DFT results

Crystal & System & Method & Remark & Quadrupole coupling C_Q of ¹¹⁵In [MHz] & Field-gradient asymmetry η \\
\hline
a-InZnO (In:Zn = 2:1) & In atom (bonded to 4 O; to 5 O without the defect; 2.78 Å from the defect) at an O vacancy (charge +2; the missing O was bonded to 3 In and 1 Zn; nearest metals In at 2.3 Å, Zn at 2.4 Å, In at 2.7 Å, In at 2.8 Å and In at 3.0 Å) & r²SCAN & such values missed their lab check, which had only other elements; a learned potential made the glass; includes a lasting rearrangement of the glass & -264 & 0.50 \\